DFT results

[ωB97M-V//r2SCAN+rVV10] RuCp2 adsorbed on β-Si3N4(0001) with 6.0 Cl and 6.0 NH per nm², coverage 0.67 per nm², intact (remark: not checked against measurements): E_ads (negative for stable adsorption) = -0.49 eV
[hybrid DFT (HSE06)] m-hafnium(IV) oxide, defect pair of carbon incorporated on the oxygen sublattice and lanthanum incorporated on the hafnium sublattice, O site with Hf coordination number 4 and average bond distance 2.20 Å, supercell moment 0 μB for charge -1, 1 μB for charge -2, metastable atomic arrangement for charge -1 (remark: a lower electronic state was found; such values missed their lab check): emission bandwidth at 0 K for electron capture by a center of charge -1 = 0.47 eV
[HSE06 ΔSCF on r2SCAN+rVV10 geometries] SiO2(101) (α-cristobalite, single SiOH: 4.9 nm⁻²), F atom (bonded to Si of the surface) of adsorbed atomic F, areal coverage of 0.61 per square nanometer (remark: its lab check passed, but had no case like this; at best metastable, as a reacted form is lower; a bond of the surface opens): F 1s core-level binding energy (CLBE, from the surface's pre-adsorption vacuum level, aligned to one measured peak) = 692.26 eV
[PBEsol on HSE06 geometries] HfSiO4 (I41/amd), Ti on Hf's site next to a vacancy of O, charge -2, spin 1, about Cs symmetry, nucleus: O with 1 Si at 1.61 Å, 1 Hf at 2.06 Å and 1 Ti at 2.27 Å, 2.27 Å from the atom with the most spin, mean of 2 alike: ¹⁷O Fermi contact term = -1.08 MHz, anisotropic ¹⁷O hyperfine coupling constant b (A∥ = a + 2b) = -1.39 MHz, ¹⁷O quadrupole coupling constant = -2.85 MHz, net spin within the atom's Voronoi cell = 0.030 electrons
[DD-PBE0 on HSE06 geometries] monoclinic ZrO2 (P21/c), W on Zr's site, charge +1, spin 1/2, about C1 symmetry, nucleus: Zr with 7 O at 2.04 to 2.27 Å, 3.33 Å from the atom with the most spin (remark: hardly checked against measurements for such a metal; the isotropic part is numerically unsure by about 3 MHz; the isotropic part lacks core polarization): isotropic hyperfine parameter a for zirconium-91 = -5.48 MHz
[DFT (r2SCAN)] diamond (space group Fd-3m) doped with 1.56 at.% substitutional germanium on carbon sites (2.8×10²¹ atoms/cm³), neutral dopants on a regular lattice, r2SCAN cell of the dopant-free crystal, SOC off (remark: not checked against measurements): cell volume times rms matrix element of the dopant potential between conduction states separated by 0.88 Å⁻¹ and lying 0.00 eV from the band edge = 17 eV Å³
[optB88-vdW//rev-vdW-DF2] reaction Ru(EtCp)2* → Ru(EtCp)* + (EtCp)* on Al/Ru-terminated RuAl(110) (remark: the same calculation in rev-vdW-DF2 missed its lab check; the saddle is mainly another motion than the bond's breaking): activation energy (E_a) relative to the adsorbed reactant state = 1.93 eV, saddle-point energy with respect to the gaseous reactant = 0.58 eV
[PBEsol on HSE06 geometries] 4H-SiC (P63mc), vanadium (V, which isn't a vacancy) on Si's site next to a vacancy of Si, 4H polytype, charge -2, spin 1/2, on the hexagonal site of Si and the quasi-cubic site of Si, about C1 symmetry, nucleus: Si with 4 C at 1.83 to 1.91 Å, 1.83 Å from the atom with the most spin, the lower in isotropic coupling's size of 2 such (remark: the ground state is unsure): net spin within the atom's Voronoi cell = 0.008 electrons
[RPBE//rev-vdW-DF2] reaction cyclo[CH(SiCl2)CHCHCHCH]* → cyclo[CH(SiCl)CHCHCHCH]* + Cl* on Mo/Si-terminated tetragonal MoSi2(110): activation energy (E_a) relative to the adsorbed reactant state = 0.07 eV
[DFT (r2SCAN)] TiSi2 (Fddd), dissolved Be, rich limits set by the pure elements or spontaneous vacancies, ignoring other compounds (remark: not checked against measurements): activation energy for interstitial diffusion at equilibrium under Ti-rich conditions, referenced to the most stable site = 1.98 eV, activation energy for interstitial diffusion at equilibrium under Si-rich conditions, referenced to the most stable site = 1.38 eV
[RPBE] a single Ru adatom at a close-packed step of Pt(100) (remark: the same calculation in r2SCAN+rVV10 missed its lab check on barriers): migration barrier on the upper terrace, by hopping = 1.121 eV, migration barrier along the step bottom, by hopping = 0.799 eV, downhill hopping barrier across the step, from the upper edge = 1.142 eV, E_ES (hopping), descent saddle relative to terrace saddle = 0.090 eV, exchange barrier for interlayer transport down the step, measured from the upper-edge site = 0.438 eV, E_ES (exchange), descent saddle relative to terrace saddle = -0.614 eV
[DFT (r2SCAN)] non-crystalline Ga-Zn oxide of metal composition Ga:Zn = 1:1, Ga atom (bonded to 4 O; 3.64 Å from the defect) at an O vacancy (charge 0; the missing O was bonded to 4 Zn; nearest metals Zn at 1.8 Å, Zn at 1.8 Å, Zn at 1.9 Å, Zn at 3.0 Å and Ga at 3.3 Å) (remark: not checked against measurements; a learned potential made the glass; with the core hole its sign may differ): ΔE_B(Ga 1s, initial state) with respect to the pristine-film Ga average = -0.29 eV, Ga 1s binding energy shift in the initial-state approximation, relative to the same atom without the defect = 0.00 eV